First-principles data

formula & symmetry & theory & result \\
\hline
TiS (titanium sulfide) & I41md, no. 109 & r2SCAN meta-GGA & absorptive part of the interband relative permittivity at 3 eV 11; absorptive part of the interband relative permittivity at 5 eV 7.4 \\
Mg2Ag7ZnSb2 (magnesium silver zinc antimonide) & Cmmm, no. 65 & r2SCAN meta-GGA & absorptive part of the interband relative permittivity at 0.5 eV 60; absorptive part of the interband relative permittivity at 0.75 eV 45; absorptive part of the interband relative permittivity at 1 eV 37; absorptive part of the interband relative permittivity at 1.25 eV 29; absorptive part of the interband relative permittivity at 1.5 eV 26; absorptive part of the interband relative permittivity at 2 eV 17 \\